First-principles data

monoclinic Si2GeS6 (C2); PBE0 (remark: doubtful: it includes the strain energy of another functional's geometry); alloy formation enthalpy from the P3221 parent compounds SiS2 and GeS2 -2.504 meV per atom